DFT results

Mo11V(001) surface (Immm), film thickness 6.6 Å / HSEsol (remark: doubtful: it includes the strain energy of another functional's geometry) / E_surf 3.6 J/m²
CdHgSeTe (P3m1), P substituting for Se (site 1 of 3), 1 in 9 / HSE06 / calculated widest DOS gap near the Fermi level EF 0.280 eV / calculated E_gap (HOMO-LUMO) 0.000 eV
Al5Pt (I4/mcm) / HSE06 / average DOS within approximately ±0.4 eV of the Fermi level 0.196 states/eV per atom
BiPS (Pnma) / PBEsol / formation energy from the elements -0.1 eV per atom
Al4RuSc5(110) surface (P4/mmm), film thickness 7.0 Å / r2SCAN / nearest-neighbor distance averaged over all atoms 2.851 Å / slab thickness between the outermost nuclei 5.053 Å / min. internuclear distance 2.645 Å
Co7Ti4Ge6 (Im-3m), Si substitutional on Ge, 1 in every 12 substituted / r2SCAN / a 7.578 Å / avg. dopant–NN distance (5 neighbors) 2.300 Å / ΔV_atom/V_atom -0.496 %
NbHf3CN2(010) surface (Imm2), film thickness 4.5 Å / vdW-DF-cx (remark: doubtful: it includes the strain energy of another functional's geometry) / E_surf 2.0 J/m²
LaNiGe (P63/mmc), (11-20) surface, 6.2 Å film / HSE06 / calculated Eg 0.0 eV